Zr2TiCo3Cu6 (space group Fmmm), -1.6% biaxial strain in the (001) plane; EAM (force field) (remark: doubtful: it relaxed to a cell whose proportions differ from the given one's by over 8%); E_strain: 4.797 meV atom⁻¹; mean in-plane stress (negative in compression): -3.633 GPa
tetragonal CoWZrSi2 (space group No. 119), +3% (001) biaxial strain; rMS-RPBEl; near-Fermi-level density of states (DOS, window half-width ≈ 0.2 eV): 0.855 states/eV per atom; spin polarization near E_F: -17.80 %; largest on-site spin moment: 1.170 μ_B
monoclinic Al5Cu3Ag2 (space group No. 8), -2.4% (100) biaxial strain; r²SCAN; distance from Al to its farthest first-shell neighbor: 3.255 Å; ε_⊥ (normal to the (100) plane): 1.793 %
orthorhombic AgSbSe (space group No. 62), uniaxial ε_[001] = +1.6%, ε_⊥ = 0; r²SCAN; E_strain: 1.302 meV atom⁻¹; axial stress under uniaxial loading (tensile positive): 0.906 GPa